Calculated properties

Calculations on the (010) K$_2$HOBr surface (space group P2$_1$/m) (t$_{film}$ = 4.2 Å) with HISS (remark: doubtful: it includes the strain energy of another functional's geometry) yield a specific surface energy of 0.22 J m⁻². Calculations on the (110) face of SrTl intermetallic (space group Pm$\bar{3}$m) (t$_{film}$ = 8.5 Å) with r²SCAN+D3(BJ) yield a specific surface energy of 0.70 J m⁻². With r²SCAN+rVV10, we obtain for the (11$\bar{2}$0) TiSi$_2$C$_3$ surface (space group P3m1) (t$_{film}$ = 7.8 Å) a specific surface energy of 2.60 J m⁻². With PET-OMAD-S (machine-learned potential), we obtain for the (110) face of WRh$_8$ intermetallic (space group I4/mmm) (t$_{film}$ = 11.4 Å) a specific surface energy of 2.39 J m⁻². Calculations on the (100) TiAl3-type VPt$_3$ surface (t$_{film}$ = 7.7 Å) with MEAM (force field) yield a specific surface energy of 2.59 J m⁻². With HSE12, we obtain for the (100) face of Co$_2$NiAl$_5$ intermetallic (space group I4mm) (t$_{film}$ = 4.0 Å) (remark: doubtful: it includes the strain energy of another functional's geometry) a specific surface energy of 1.59 J m⁻². Calculations on the (11-20) surface of K6AsBi (space group P-6m2) (5.9 Å film) with DFT-PBEsol yield a specific surface energy of 0.17 J m⁻². Calculations on the (100) face of Cr$_4$Ru intermetallic (space group I4/m) (t$_{film}$ = 6.4 Å) with DFT-HSE06 (remark: doubtful: it includes the strain energy of another functional's geometry) yield a specific surface energy of 3.26 J m⁻². With PBEsol+D3, we obtain for the (001) face of K$_4$InBr$_5$ (potassium indium bromide) (space group I4/m) (t$_{film}$ = 9.8 Å) (remark: doubtful: it includes the strain energy of another functional's geometry) a specific surface energy of 0.21 J m⁻². Calculations on the (110) face of Ti$_5$AuIn$_4$ intermetallic (space group P4/mmm) (t$_{film}$ = 8.3 Å) with DFT-HSE06 (remark: doubtful: it includes the strain energy of another functional's geometry) yield a specific surface energy of 1.46 J m⁻². Calculations on the (100) face of CoPtCu intermetallic (space group I4mm) (t$_{film}$ = 6.7 Å) with EAM (force field) yield a specific surface energy of 2.49 J m⁻². With WC, we obtain for the (10$\bar{1}$1) face of La$_2$CuAl$_6$Si$_4$ (lanthanum copper aluminum silicide) (space group R$\bar{3}$m) (t$_{film}$ = 7.2 Å) (remark: doubtful: it includes the strain energy of another functional's geometry) a specific surface energy of 1.30 J m⁻². Calculations on the (001) surface of BaCuSe2 (space group P4/nmm) (9.4 Å film) with MACE-MPA-0 (machine-learned potential) yield a specific surface energy of 0.17 J m⁻². With BEEF-vdW, we obtain for the (100) surface of Co2PtNi4 (space group Imm2) (6.3 Å film) (remark: doubtful: it includes the strain energy of another functional's geometry) a specific surface energy of 2.16 J m⁻². With DFT-HSE06, we obtain for the (001) face of Ti$_3$Zn$_2$N (titanium zinc nitride) (space group P4$_1$32) (t$_{film}$ = 10.1 Å) (remark: doubtful: it includes the strain energy of another functional's geometry) a specific surface energy of 2.16 J m⁻². With PET-OMAD-S (machine-learned potential), we obtain for the (100) surface of SrMg2Ir2 (space group I4/mmm) (10.9 Å film) a specific surface energy of 1.19 J m⁻². Calculations on the (11$\bar{2}$0) face of Ni$_2$AgCuAl$_6$ intermetallic (space group P3m1) (t$_{film}$ = 4.1 Å) with DFT-HSE06 (remark: doubtful: it includes the strain energy of another functional's geometry) yield a specific surface energy of 1.34 J m⁻². With r²SCAN+D3(BJ)-ATM, we obtain for the (110) HfTi$_4$C$_2$N$_3$ surface (space group I4mm) (t$_{film}$ = 8.6 Å) a specific surface energy of 1.78 J m⁻². With DFT-PBEsol, we obtain for the (010) surface of LaPdCuSn2 (space group P21/m) (11.1 Å film) a specific surface energy of 1.12 J m⁻². Calculations on the (110) surface of NbN (space group I41md) (7.1 Å film) with DFT-r2SCAN yield a specific surface energy of 2.96 J m⁻². Calculations on the (110) face of ScAg$_8$ intermetallic (space group I4/mmm) (t$_{film}$ = 18.3 Å) with DFT-PBEsol yield a specific surface energy of 1.05 J m⁻². With DFT-HSE06, we obtain for the (10-10) surface of CaLa2Ag6 (space group P6/mmm) (14.3 Å film) (remark: doubtful: it includes the strain energy of another functional's geometry) a specific surface energy of 0.89 J m⁻². With DFT-HSE06, we obtain for the (010) Cr$_2$Ag$_2$SbS$_6$ surface (space group C2/m) (t$_{film}$ = 10.7 Å) a specific surface energy of 0.49 J m⁻². With PET-MAD-S 1.6 (machine-learned potential), we obtain for the (110) rock-salt LiI surface (t$_{film}$ = 6.3 Å) a specific surface energy of 0.26 J m⁻². Calculations on the (001) InHBr surface (space group C2/m) (t$_{film}$ = 4.5 Å) with DFT-HSE06 (remark: doubtful: it includes the strain energy of another functional's geometry) yield a specific surface energy of 0.04 J m⁻². With r²SCAN+SOC, we obtain for the (100) face of YRh$_3$P (yttrium rhodium phosphide) (space group I4mm) (t$_{film}$ = 5.9 Å) (remark: doubtful: it includes the strain energy of another functional's geometry) a specific surface energy of 1.84 J m⁻². With PBEsol+SOC, we obtain for the (10$\bar{1}$0) BaMnP$_2$Se$_8$ surface (space group P$\bar{3}$) (t$_{film}$ = 5.3 Å) (remark: doubtful: it includes the strain energy of another functional's geometry) a specific surface energy of 0.34 J m⁻². Calculations on the (100) surface of CaZnGa3 (space group I-4m2) (4.2 Å film) with DFT-r2SCAN yield a specific surface energy of 0.94 J m⁻². Calculations on the (001) face of Nb$_4$SnSe$_8$ (niobium tin selenide) (space group F$\bar{4}$3m) (t$_{film}$ = 5.3 Å) with DFT-r2SCAN yield a specific surface energy of 0.32 J m⁻². Calculations on the (100) face of YFe$_4$As$_2$ (yttrium iron arsenide) (space group P4$_2$/mnm) (t$_{film}$ = 10.7 Å) with DFT-r2SCAN (remark: doubtful) yield a specific surface energy of 1.54 J m⁻². Calculations on the (110) surface of Co3PdNi2 (space group P4/mmm) (5.3 Å film) with DFT-r2SCAN yield a specific surface energy of 2.12 J m⁻². With TM, we obtain for the (110) face of MgScCu$_2$ intermetallic (space group Fm$\bar{3}$m) (t$_{film}$ = 8.9 Å) (remark: doubtful: it includes the strain energy of another functional's geometry) a specific surface energy of 1.51 J m⁻².